We ran rev-vdW-DF2 on HCl* on Si-terminated tetragonal WSi2(112) with F* preadsorbed at 12.1 nm⁻² (lateral cell area: 1.24 nm²) (remark: the surface itself rearranges; the layer has a lower arrangement that the search missed; the search may have missed a lower arrangement of the layer; may include a further rebuilding of the surface) and found that its d(Cl–H) in the adsorbate is 1.29 Å.